Simulation summary

With r2SCAN, against HSE06's band edges, we obtain for a Mg interstitial in sinoite (disilicon dinitride oxide) a donor CTL below the CB minimum of 1.75 eV, an EA − EV of 4.86 eV and a min(ET − EV, EC − ET) for the deepest defect level of 1.78 eV.
Calculations on a Be interstitial in Ca₂Bi₂O₅ (calcium bismuth oxide) (P-1) with r2SCAN, against HSE06's band edges yield a donor CTL below the CB minimum of 1.00 eV and a min(ET − EV, EC − ET) for the deepest defect level of 1.09 eV.
With r2SCAN+rVV10, against HSE06's band edges, we obtain for Zn incorporated on the Si sublattice in Ag₂SiSe₃ (Cmc2₁) a donor CTL below the CB minimum of 1.18 eV, an EA − EV of 0.42 eV, a min(ET − EV, EC − ET) for the deepest defect level of 0.42 eV, a defect PL peak position of 0.00 eV and a classical barrier for nonradiative carrier capture of 0.10 eV.
Calculations on Cr incorporated on the Ga sublattice in hexagonal gallium sesquisulfide with r2SCAN, against HSE06's band edges yield a donor CTL below the CB minimum of 2.48 eV, an EA − EV of 1.83 eV and a min(ET − EV, EC − ET) for the deepest defect level of 1.10 eV.